DFT results

single Cu adatom at an A-type step on Cu(111) with Ti in every other edge site by transition-state theory on r2SCAN+rVV10 with PBEsol's prefactor (remark: this method missed its lab check on barriers; the added element's arrangement is assumed) -> hop frequency per pathway along the bottom of the step at 25 °C 150000 s⁻¹, hop frequency per pathway along the bottom of the step at 100 °C 4.7e+06 s⁻¹, hop frequency per pathway along the bottom of the step at 250 °C 2.3e+08 s⁻¹, hop frequency per pathway along the bottom of the step at 400 °C 2e+09 s⁻¹